First-principles data

1. BaZn2Al in R3m: MACE-MPA-0 (machine-learned potential) shear modulus (Hill average) 22.80 GPa, Young's modulus (Hill average) 57.61 GPa, elastic constant C11 82.95 GPa, elastic constant C12 27.65 GPa, elastic constant C13 21.83 GPa, elastic constant C33 61.53 GPa
2. Ir4NiPd4 in Imm2: PET-OMat-S (machine-learned potential) shear modulus (Hill average) 99.70 GPa, Young's modulus (Hill average) 262.9 GPa, highest zone-centre vibration of the computed cell 212.2 cm⁻¹, energy of mixing from Ir4Ni5 and Ir4Pd5 in the I4/mmm structure 10.88 meV/atom, Poisson's ratio (Hill average) 0.319, longitudinal speed of sound in a polycrystal 4.832 km/s